First-principles data

Interstitial Cu at the Ga core of the perfect 60° dislocation in GaAs (F-43m) (Burgers vector 1/2⟨110⟩, line along ⟨110⟩, glide plane (111), core structure: glide set, with a 5/7 ring and a single period, one defect per 16.0 Å of line) was studied in DFT-r2SCAN (remark: this method missed its lab check in Si; includes the potential of a charged line, which depends on the cell), where its binding energy to the dislocation (positive = attractive) for a mid-gap Fermi level, charge state -1 at the core and +1 in the bulk equals 0.60 eV and its defect–dislocation binding energy for q = +1, positive for attraction equals 0.36 eV.